Simulation summary

According to MACE-MPA-0 (machine-learned potential), CsNb<sub>2</sub>O<sub>7</sub>Tl (space group P4/mmm) has a min. optical phonon freq. at Γ (imag. as negative) of -131.3 1/cm.
According to PET-MAD-S 1.6 (machine-learned potential), Ge<sub>7</sub>Pb<sub>3</sub> (space group Cm) has a min. optical phonon freq. at Γ (imag. as negative) of 21.91 1/cm.
At the MACE-MPA-0+D3(BJ) (machine-learned potential) level, wurtzite cadmium sulfide (space group P6<sub>3</sub>mc) (+3% uniaxial strain along [11-20], other dimensions held) shows a min. optical phonon freq. at Γ (imag. as negative) of 37.31 1/cm.
According to DFT (PBE), CdZr<sub>2</sub> (space group I4/mmm) has a min. optical phonon freq. at Γ (imag. as negative) of 93.77 1/cm.
At the CHGNet 0.3.0 (machine-learned potential) level, L12 TiPt3 (space group Pm-3m) shows a min. optical phonon freq. at Γ (imag. as negative) of 56.00 1/cm.
At the DFT (PBE) level, Sc4InAlN6 (space group C2/m) (+1% uniaxial strain along [001]) shows a min. optical phonon freq. at Γ (imag. as negative) of 128.7 1/cm.
At the DFT (LDA) level, rhombohedral molybdenum disulfide (+1.5% biaxial strain in the (0001) plane, other dimensions held) shows a min. optical phonon freq. at Γ (imag. as negative) of 287.1 1/cm.
At the PBE+D3(BJ) level, indium monotelluride (space group R3m) (on the lattice of InSe) shows a min. optical phonon freq. at Γ (imag. as negative) of 35.52 1/cm.
At the PBE+D3(BJ) level, CuPt-ordered GaInSb<sub>2</sub> (-2.4% biaxial strain in the (0001) plane) shows a min. optical phonon freq. at Γ (imag. as negative) of 58.05 1/cm.
At the DFT (PBE) level, C<sub>2</sub>SiSn (space group P6<sub>3</sub>mc) (-1% uniaxial strain along [0001]) shows a min. optical phonon freq. at Γ (imag. as negative) of 83.55 1/cm and a ⟨ε<sub>∞</sub>⟩ of 8.382.
According to DFT (PBE), wurtzite CuCl (space group P63mc) has a min. optical phonon freq. at Γ (imag. as negative) of 45.36 1/cm.
At the MACE-MPA-0 (machine-learned potential) level, Mn6SiGeC2 (space group P4/mmm) shows a min. optical phonon freq. at Γ (imag. as negative) of 59.09 1/cm.
At the DFT (LDA) level, Cl<sub>2</sub>CuMg<sub>2</sub>O<sub>2</sub> (space group I4/mmm) (remark: doubtful: it relaxed to a cell whose proportions differ from the given one's by over 8%) shows a min. optical phonon freq. at Γ (imag. as negative) of -78.20 1/cm.
According to PBE+D3(BJ), MoSe<sub>2</sub>Te<sub>2</sub>W (space group P3m1) (+0.75% biaxial strain in the (0001) plane) has a min. optical phonon freq. at Γ (imag. as negative) of 29.13 1/cm.
According to DFT (LDA), HgS<sub>2</sub>Zn (space group P3m1) (on the lattice of HgZnSe2) has a min. optical phonon freq. at Γ (imag. as negative) of 44.26 1/cm.
According to SevenNet-l3i5 (machine-learned potential), Pb2ZrHfO6 (space group P4/mmm) has a min. optical phonon freq. at Γ (imag. as negative) of -124.6 1/cm.
According to DFT (r2SCAN), Al<sub>3</sub>As<sub>3</sub>In<sub>2</sub>P<sub>2</sub> (space group R3m) (at 4 GPa) has a min. optical phonon freq. at Γ (imag. as negative) of 39.08 1/cm.
At the PET-OMat-S (machine-learned potential) level, CrP<sub>8</sub>V (space group C2) shows a min. optical phonon freq. at Γ (imag. as negative) of 143.8 1/cm.
At the DFT (PBE) level, MoO<sub>9</sub>W<sub>2</sub> (space group Cmmm) shows a min. optical phonon freq. at Γ (imag. as negative) of -418.8 1/cm.
According to SevenNet-0 (machine-learned potential), O<sub>6</sub>PbSr<sub>2</sub>Zr (space group Fm-3m) (at 2.5 GPa) has a min. optical phonon freq. at Γ (imag. as negative) of -187.4 1/cm.
According to PET-OMAD-S (machine-learned potential), β-tridymite SiO2 (space group P63/mmc) (+0.8% uniaxial strain along [0001]) has a min. optical phonon freq. at Γ (imag. as negative) of -84.32 1/cm.
At the PET-MAD-S 1.6 (machine-learned potential) level, B1 indium antimonide (+1% uniaxial strain along [111]) shows a min. optical phonon freq. at Γ (imag. as negative) of 96.30 1/cm.
According to DFT (PBEsol), NaCl-type lanthanum phosphide (-1.2% biaxial strain in the (001) plane) has a min. optical phonon freq. at Γ (imag. as negative) of 153.2 1/cm.
According to MACE-MPA-0 (machine-learned potential), CdZn3O4 (space group I-42m) has a min. optical phonon freq. at Γ (imag. as negative) of 100.5 1/cm.
At the PET-OMat-S (machine-learned potential) level, AuCoSn<sub>2</sub> (space group Imm2) shows a min. optical phonon freq. at Γ (imag. as negative) of 39.16 1/cm.
According to DFT (LDA), silver nitrite (space group Imm2) (+2.4% uniaxial strain along [100], other dimensions held) has a min. optical phonon freq. at Γ (imag. as negative) of 27.55 1/cm.
According to SevenNet-0 (machine-learned potential), C<sub>2</sub>CrTa (space group R-3m) has a min. optical phonon freq. at Γ (imag. as negative) of 83.67 1/cm.
According to DFT (PBEsol), wurtzite CdO (space group P63mc) has a min. optical phonon freq. at Γ (imag. as negative) of 55.02 1/cm.
According to DFT (PBEsol), Ba<sub>2</sub>O<sub>6</sub>TiZr (space group Fm-3m) has a min. optical phonon freq. at Γ (imag. as negative) of 112.7 1/cm, a ⟨ε<sub>∞</sub>⟩ of 5.684, an orientationally averaged refractive index in the long-wavelength limit of 2.384 and a Δn (n<sub>e</sub> − n<sub>o</sub>) of 0.000.
According to DFT (PBE), TaW (space group Cmmm) has a min. optical phonon freq. at Γ (imag. as negative) of 138.4 1/cm.
At the CHGNet 0.3.0 (machine-learned potential) level, GeO<sub>5</sub>W (space group Pmma) shows a min. optical phonon freq. at Γ (imag. as negative) of -182.8 1/cm.
At the SevenNet-l3i5+D3(BJ) (machine-learned potential) level, MoS<sub>2</sub>Se<sub>2</sub>W (space group Pm) shows a min. optical phonon freq. at Γ (imag. as negative) of 99.77 1/cm.